First-principles data

vdW-DF-cx gives silicon monoselenide (Cmc2$_{1}$) a hole conductivity effective mass (directional harmonic mean) of 2.166 m_e.